DFT results

Q: What does r²SCAN give for CoGe4Ir2 (C2/m, No. 12)?
A: The minimum Co–Ge interatomic distance is 2.35 angstrom and the minimum Ir–Ge interatomic distance is 2.41 angstrom.